Q: What does r2SCAN ΔSCF on HSE06 geometries give for a Si atom (bonded to 4 O at 1.60 to 1.63 Å; 6.1 Å into the amorphous SiO2 from the interface) in a stack of all-amorphous Al2O3-on-SiO2 stack (remark: atoms' shifts narrowly missed their lab check; one small model of the interface; the frozen core made Si's shifts 12% too large in test molecules)?
A: The ΔBE(Si 2p) vs. the amorphous SiO2 interior mean is -0.09 eV.

Task: estimate the PBEsol ΔSCF on r2SCAN geometries result for a nearest-neighbor In(Si)–Pt(Si) pair in diamond cubic silicon (space group Fd-3m, No. 227) (charge -1, atom: Si with 3 Si at 2.31 to 2.35 Å and 1 Pt at 2.32 Å, 2.3 Å from the defect) (remark: such values missed their lab check; one k-point can split like atoms by about 0.3 eV; the frozen core may make Si's shifts 10 to 20% too large).
Answer: change in silicon 2p binding energy from its perfect-crystal value -0.86 eV

Task: estimate the PBEsol ΔSCF on HSE06 geometries result for a Si atom (bonded to 4 O at 1.62 to 1.64 Å; 1.8 Å into the amorphous SiO2 from the Si/SiO2 interface at the channel's upper face) in a stack of Hf0.5Zr0.5O2 on Si(001) with an interfacial SiO2 layer (remark: atoms' shifts narrowly missed their lab check; one small model of the interface; the frozen core made Si's shifts 12% too large in test molecules; includes this model's interface dipole).
Answer: Si 2p binding energy shift relative to the average inside the Si layer 3.41 eV, initial-state (IS) term of the Si 2p core-level shift (CLS) with the mean line inside the Si taken as zero 1.54 eV and final-state term of ΔEB(Si 2p) relative to the mean line in the Si interior 1.87 eV

Q: What does r2SCAN ΔSCF on HSE06 geometries give for a Si atom (bonded to 3 O at 1.66 to 1.68 Å and 1 Si at 2.56 Å; 1.5 Å from the defect's centre; 2.4 Å into the amorphous SiO2 from the Si/SiO2 interface at the channel's lower face) at an O vacancy (charge 0; 1.3 Å into the amorphous SiO2 from the Si/SiO2 interface at the channel's lower face) in a stack of HfO2 on Si(001) with an interfacial SiO2 layer (remark: atoms' shifts narrowly missed their lab check; one small model of the interface; the frozen core made Si's shifts 12% too large in test molecules; includes this model's interface dipole)?
A: The Si 2p XPS chemical shift from the mean binding energy inside the defect-free silicon is 3.29 eV.

Task: estimate the r2SCAN ΔSCF on HSE06 geometries result for a Si atom (bonded to 3 O at 1.61 to 1.65 Å and 1 Si at 2.42 Å; 1.4 Å from the defect's centre; 5.1 Å into the amorphous SiO2 from the interface at the Ga face (0001) of GaN) at an O vacancy (charge 0; 4.4 Å into the amorphous SiO2 from the interface at the Ga face (0001) of GaN) in a stack of SiO2 on the polar planes of GaN (remark: atoms' shifts narrowly missed their lab check; one small model of the interface; the frozen core made Si's shifts 12% too large in test molecules).
Answer: Si 2p chemical shift from the average binding energy in the bulk-like region of the amorphous SiO2 in the absence of the defect -0.74 eV

Q: What does HSE06 ΔSCF on r2SCAN geometries give for a nearest-neighbor B(Al)–Si(Al) pair in wurtzite aluminum nitride (charge +1, atom: Si with 4 N at 1.72 to 1.79 Å, part of the defect) (remark: such values missed their lab check; the frozen core may make Si's shifts 10 to 20% too large)?
A: The Si 2p core-level shift with respect to Si_Al in the +1 charge state is -0.50 eV.

Task: estimate the HSE06 ΔSCF on r2SCAN geometries result for the point defect B(C) in 4H-silicon carbide (space group P63mc, No. 186) (4H polytype, charge -1, on the C site with 4 Si at 1.89 Å, atom: Si with 3 C at 1.90 to 1.91 Å and 1 B at 1.91 Å, 1.9 Å from the defect) (remark: such values missed their lab check; the frozen core may make Si's shifts 10 to 20% too large).
Answer: Si 2p binding energy shift with respect to the corresponding site in the pristine bulk -1.19 eV and ΔEB(Si 2p) relative to the perfect-crystal Si site average -1.17 eV

Task: estimate the HSE06 ΔSCF result for a Si atom (bonded to 3 Si at 2.33 to 2.36 Å; 0.0 Å from the defect's centre; 1.1 Å into the Si from the interface) at a Si dangling bond (backed by three Si, a centre of the Pb family) (charge -1; 1.1 Å into the Si from the interface) in a stack of SiO2 on Si(001) (model 4) (remark: atoms' shifts narrowly missed their lab check; one small model of the interface; the frozen core made Si's shifts 12% too large in test molecules).
Answer: Si 2p XPS chemical shift from the mean binding energy inside the defect-free silicon -1.59 eV

Q: What does HSE06 ΔSCF give for a Si atom (bonded to 4 C at 1.80 to 1.92 Å; 1.8 Å from the defect's centre; 1.3 Å into the 4H-SiC from the interface at the C face (000-1) of 4H-SiC) at a C dangling bond (backed by three Si) (charge -1; 0.8 Å into the 4H-SiC from the interface at the C face (000-1) of 4H-SiC) in a stack of atomistic model 4 of SiO2 on the basal planes of 4H-SiC (remark: atoms' shifts narrowly missed their lab check; one small model of the interface; the frozen core made Si's shifts 12% too large in test molecules)?
A: The Si 2p CLS vs. the mean BE inside defect-free 4H-SiC is -0.76 eV.

Task: estimate the r2SCAN ΔSCF on HSE06 geometries result for a Si atom (bonded to 3 Si at 2.37 to 2.40 Å and 1 Ge at 2.39 Å; 2.5 Å into the Si0.75Ge0.25 from the interface) in a stack of SiO2 on strained Si0.75Ge0.25(110) lattice-matched in plane to Si (remark: atoms' shifts narrowly missed their lab check; one small model of the interface; the frozen core made Si's shifts 12% too large in test molecules).
Answer: EB − ⟨EB⟩ for Si 2p (average taken inside the Si0.75Ge0.25) 0.13 eV

Task: estimate the HSE06 ΔSCF result for a Si atom (bonded to 4 O at 1.58 to 1.63 Å; 3.4 Å from the defect's centre; 1.5 Å into the amorphous SiO2 from the interface) at Ti on Hf's site (charge 0; 0.4 Å into the amorphous HfO2 from the interface) in a stack of all-amorphous HfO2-on-SiO2 stack (remark: atoms' shifts narrowly missed their lab check; one small model of the interface; the frozen core made Si's shifts 12% too large in test molecules).
Answer: Si 2p chemical shift from the average binding energy in the bulk-like region of the amorphous SiO2 in the absence of the defect -0.41 eV

Q: What does HSE06 ΔSCF give for a Si atom (bonded to 2 P at 2.30 Å and 2 Si at 2.33 Å; at the interface) in a stack of fully strained GaP on Si(001) (remark: atoms' shifts narrowly missed their lab check; one small model of the interface; the frozen core made Si's shifts 12% too large in test molecules)?
A: The Si 2p binding energy shift relative to the average inside the Si layer is 0.97 eV.

Task: estimate the r2SCAN ΔSCF result for substitutional vanadium on the silicon site in β-silicon nitride (charge +1, atom: Si with 4 N at 1.72 to 1.77 Å, 3.1 Å from the defect) (remark: such values missed their lab check; the frozen core may make Si's shifts 10 to 20% too large).
Answer: change in silicon 2p binding energy from its perfect-crystal value 0.56 eV, initial-state contribution to the Si 2p core-level shift relative to the perfect crystal 0.64 eV and screening contribution to the Si 2p binding-energy shift with respect to the pristine crystal -0.08 eV

Q: What does HSE06 ΔSCF give for a Si atom (bonded to 4 O at 1.56 to 1.82 Å; 2.8 Å from the defect's centre; 4.6 Å into the amorphous SiO2 from the interface) at an O vacancy (charge +2; 3.3 Å into the amorphous SiO2 from the interface) in a stack of orthorhombic Hf0.5Zr0.5O2(100) slab supported on non-crystalline SiO2 (remark: atoms' shifts narrowly missed their lab check; one small model of the interface; the alloy is an ordered stand-in; the frozen core made Si's shifts 12% too large in test molecules)?
A: The Si 2p chemical shift from the average binding energy in the bulk-like region of the amorphous SiO2 in the absence of the defect is 1.95 eV.

Q: What does HSE06 ΔSCF on r2SCAN geometries give for a nearest-neighbor C(N)–v(O) pair in Si2N2O (disilicon dinitride oxide) (space group Cmc21, No. 36) (charge +1, atom: Si with 1 C at 1.67 Å and 2 N at 1.68 Å, 1.7 Å from the defect) (remark: such values missed their lab check; the frozen core may make Si's shifts 10 to 20% too large)?
A: The change in silicon 2p binding energy from its perfect-crystal value is -0.39 eV.

Q: What does r2SCAN ΔSCF on HSE06 geometries give for a Si atom (bonded to 1 H at 1.62 Å, 2 O at 1.70 Å and 2 Si at 2.36 to 2.42 Å; bonded to the added H; 0.6 Å into the Si from the interface) at interstitial H (charge -1; 1.4 Å into the Si from the interface) in a stack of Si4O5N2/Si(001) stack (remark: atoms' shifts narrowly missed their lab check; one small model of the interface; the frozen core made Si's shifts 12% too large in test molecules)?
A: The Si 2p XPS chemical shift from the mean binding energy inside the defect-free silicon is 0.84 eV.

Task: estimate the PBEsol ΔSCF on HSE06 geometries result for a Si atom (bonded to 4 N at 1.69 to 1.81 Å; 2.9 Å from the defect's centre; 3.2 Å into the amorphous Si3N4 from the interface at the N face (000-1) of GaN) at an N vacancy (charge +1; 5.5 Å into the amorphous Si3N4 from the interface at the Ga face (0001) of GaN) in a stack of Si3N4 on the polar planes of GaN (remark: atoms' shifts narrowly missed their lab check; one small model of the interface; the frozen core made Si's shifts 12% too large in test molecules).
Answer: Si 2p chemical shift from the average binding energy in the bulk-like region of the amorphous Si3N4 in the absence of the defect 0.84 eV, initial-state term of the Si 2p XPS chemical shift, measured from the mean peak position within the amorphous Si3N4 layer of the model without the defect 0.88 eV and ΔBE(Si 2p), final-state component, w.r.t. avg. BE inside defect-free a-Si3N4 -0.04 eV